DFT results

formula; case; functional; remark; result
bare Ru(0001); "reaction Hf(MeCp)2Me(OMe) → C14H19HfO* + H* (by C-H scission; Hf(MeCp)2Me(OMe) = methoxo(methyl)bis(methylcyclopentadienyl)hafnium) at a full inhibitor layer of butanal (bound by butanal → C4H7O* + ½ H2; 3.8 per nm²), 1.57 nm² cell"; optB88-vdW//r2SCAN+rVV10; "not checked against measurements; the inhibitors move aside, over an unknown barrier"; "transition-state energy (relative to the separated reactants) 0.78 eV; activation barrier (from the adsorbed state) 1.80 eV; shift of the transition-state energy by the inhibitor (inhibited less uninhibited surface, each at its best site) 2.35 eV"
bare platinum(111); "reaction Ru(dmbd)(CO)3 → C9H9O3Ru* + H* (by C-H scission; Ru(dmbd)(CO)3 = tricarbonyl(2,3-dimethylbutadiene)ruthenium), 1.07 nm² periodic slab model"; optB88-vdW//r2SCAN+rVV10; "r2SCAN+rVV10 missed its lab check on barriers; its electronic state is in doubt"; transition-state energy (relative to the separated reactants) -1.77 eV
a-SiO2 with a surface OH coverage of 4.1 per nm²; "reaction [C5H15N2Si]* + Ru(tmm)(CO)3 → [C5H15N2Si]Ru(tmm)(CO)2* + CO (Ru(tmm)(CO)3 = tricarbonyl(trimethylenemethane)ruthenium) at a full inhibitor layer of tris(dimethylamino)(methyl)silane (bound by SiMe(NMe2)3 + H* → SiC5H15N2* + C2H7N; 1.4 per nm²), less one molecule per cell,, 1.45 nm² periodic slab model"; ωB97M-V//r2SCAN+rVV10; "not checked against measurements; an unconfirmed saddle; one patch of a glass that a learned potential made; the slab has a lower form"; "transition-state energy (relative to the separated reactants) 1.67 eV; activation barrier (from the adsorbed state) 2.52 eV"
amorphous Al2O3 with 7.2 OH per nm²; reaction O-H* + MoO2Br2 → O-MoOBr2(OH)*, 1.11 nm² cell; HSE06-D3(BJ)//r2SCAN+rVV10; "r2SCAN+rVV10 missed its lab check on barriers; one patch of a glass that a learned potential made; the slab has a lower form"; transition-state energy (relative to the separated reactants) -0.78 eV
P-doped silica glass (PSG, atomic P/Si = 1/8, Si32P4O74 supercell); reaction P=O + H2O → P(OH)-OH of one molecule with one P=O bond, one site chosen for a low-lying TS, bond length 1.45 Å, attacked P neighbors: 4 O, double-bond O neighbors: 1 P; rev-vdW-DF2 on r2SCAN+rVV10 geometries; "barely checked against measurements; the glass is a bond-switching model; probably about 0.2 eV too low, to judge by coupled cluster on molecules"; "transition-state energy (relative to the free gas and the empty glass) 0.74 eV; activation barrier (from the molecule's lowest state beside the bond) 1.12 eV"
pristine TiN(100); "reaction Mo(C6H6)2 → C12H11Mo* + H* (by C-H scission, on the surface's metal atoms) at a full inhibitor layer of acetylacetone (enol) (bound by Hacac → C5H7O2* + ½ H2; 3.4 per nm²), 1.78 nm² periodic slab model"; rev-vdW-DF2//r2SCAN+rVV10; "not checked against measurements; a structure isn't fully relaxed; from a constrained structure, not a true saddle"; "transition-state energy (relative to the separated reactants) 4.89 eV; shift of the transition-state energy by the inhibitor (inhibited less uninhibited surface, each at its best site) 4.42 eV"
(0001) face of beta-Si3N4 carrying 6.0 NH2 and 6.0 NH groups per square nanometer; etch step (*N)2(*NH)Si(SH) + HF(g) + H2O(g) → (*N)2(*NH)SiF + H2O(g) + H2S(g) (HF replacing SH, with H2O as the proton's relay), lateral cell size: 1.50 nm²; RPBE//r2SCAN+rVV10; "r2SCAN+rVV10 missed its lab check on barriers; a barrierless path may exist; a higher saddle may lie on the way"; "transition-state energy (relative to the separated reactants) 1.39 eV; reverse barrier (from the adsorbed products) 2.44 eV"
bare tungsten(110); "reaction Hf(NMe2)4 → C8H23HfN4* + H* (by C-H scission; Hf(NMe2)4 = tetrakis(dimethylamido)hafnium) at a full inhibitor layer of C6H6 (bound by C6H6 → C6H5* + ½ H2; 2.7 per nm²), less one molecule per cell,, 1.48 nm² periodic slab model"; optB88-vdW//r2SCAN+rVV10; not checked against measurements; "transition-state energy (relative to the separated reactants) -0.60 eV; activation barrier (from the adsorbed state) 0.49 eV; shift of the transition-state energy by the inhibitor (inhibited less uninhibited surface, each at its best site) 2.32 eV; reaction energy (from the separated reactants to the adsorbed products) -1.82 eV"